First-principles data

We ran r²SCAN+rVV10 shifted to the HSE06 gap on the thallium neptunium tin chloride TlNpSn2Cl8 [P-1] and found that its 589 nm refractive index along an indicatrix axis inclined at 32° to a is 1.94, its refractive index at 589 nm for light polarized at 41° to b is 1.97 and its principal refractive index at 589 nm (axis inclined 24° to c) is 2.02. When InVBr2F [P4/mmm] is calculated with r²SCAN+U shifted to the HSE06 gap, the ordinary-ray index of refraction at a wavelength of 589 nm is 2.39 and the refractive index n in the crystallographic c direction at λ = 589 nm is 2.44.